NiCu3Al in I4mm, no. 107 by EAM (force field) (remark: doubtful: it relaxed to a cell whose proportions differ from the given one's by over 8%) → average volume per atom 12.9 Å³ per atom
chromous oxide in P4_2/mmc, no. 131, -0.8% equibiaxial strain in (001) by TASK → electron effective mass 0.99 m_0
CsLiFeS2 in Cmme, no. 67, moments aligned in the same direction by WC → average volume per atom 22.4 Å³ per atom
TaPd in R-3m, no. 166 by vdW-DF3-opt1 → density of states N(E) averaged over approximately E_F ± 0.2 eV 0.832 states/eV per atom, average band velocity magnitude at E_F 5.036 10⁵ m/s, VRH shear modulus G 71.77 GPa, E_Hill 193.4 GPa, total-energy difference E − E_P4/nmm 214.9 meV per atom, Poisson's ratio from the Hill-averaged bulk and shear moduli 0.348
niobium(II) oxide in P-6m2, no. 187 by DFT (LDA) → density of states N(E) averaged over approximately E_F ± 0.2 eV 0.537 states/eV per atom, average band velocity magnitude at E_F 6.085 10⁵ m/s
Pd5SnTe2 in I4/mmm, no. 139, (001) plane strained biaxially by +2%, remaining dimensions unchanged by rev-vdW-DF2 → density of states N(E) averaged over approximately E_F ± 0.2 eV 0.470 states/eV per atom, strain energy E_s 7.165 meV per atom, half-trace of the in-plane stress tensor (compression negative) 2.458 GPa
Zr3NbIn2C2 in P3m1, no. 156 by DFT (PBEsol) → density of states N(E) averaged over approximately E_F ± 0.2 eV 0.355 states/eV per atom, VRH shear modulus G 85.30 GPa, E_Hill 211.2 GPa, elastic modulus C11 242.8 GPa, elastic modulus C12 62.12 GPa, elastic modulus C13 91.67 GPa
FeO4 in I-42m by LDA+U → average volume per atom 11.4 Å³ per atom
Ti2Pt3S3Se7 in P3m1, at 2 GPa by GFN1-xTB (tight binding) → calculated band gap 0.00 eV
PdNi7 in P-6m2 by HISS → net magnetization 0.81 Bohr magnetons per atom
Sb4N6Se in Pnnm, no. 58 by DFT (PBEsol) (remark: doubtful: it relaxed to a cell whose proportions differ from the given one's by over 8%) → electron effective mass 0.24 m_0
MnRu4Pb3 in I4/mmm, no. 139 by DFT (PBEsol) → average volume per atom 16.6 Å³ per atom